* Rh-Ir compound Rh3Ir (Pm-3m), -1.5% uniaxial strain along [001]: HSE06 (remark: without LO-TO splitting) highest phonon wavenumber at q = 0 (without LO–TO splitting) 247 cm-1
* CsZnScF6 (P312): LDA ΔHf -3.36 eV/atom
* cesium hexafluoroosmate(V) (R-3m): MACE-MPA-0+D3(BJ) (machine-learned potential) VRH shear modulus G 7.35 GPa, modulus of elasticity (Hill average) 18.51 GPa, c11 32.22 GPa, c12 12.23 GPa, c13 1.50 GPa, c33 24.55 GPa
* bromellite (beryllium oxide), +2% uniaxial strain along [1-100], other dimensions held: LDA average high-frequency dielectric constant 3.120, isotropically averaged refractive index n(λ → ∞) 1.766 [experiment: unstrained BeO (P63mc): electronic permittivity = 2.9 (square of refractive index), refractive index = 1.724 (at 589 nm)]
* Ba2ZnO3 (Immm): LDA (remark: doubtful: it includes the strain energy of another functional's geometry) ΔHf -2.42 eV/atom
* H5NCl2 (Imm2), at 8 GPa: rVV10 computed Eg 5.82 eV
* L10 AuCu (P4/mmm), -2.4% uniaxial strain along [001]: HSE12 computed Eg 0.00 eV
* Ta-Rh compound TaRh2 (Cmmm), +1.6% biaxial strain in the (001) plane: r2SCAN+SOC density of states N(E) averaged over approximately EF ± 0.2 eV 0.430 states/eV per atom, strain energy 8.666 meV atom⁻¹, half-trace of the in-plane stress tensor (compression negative) 5.777 GPa